{"formula": "α-cristobalite silicon dioxide", "case": "C_O, 3.12% C", "xc": "PBEsol", "cell spin magnetic moment [μ_B]": 2, "maximum spin magnetic moment on a single atom [μ_B]": 0.989}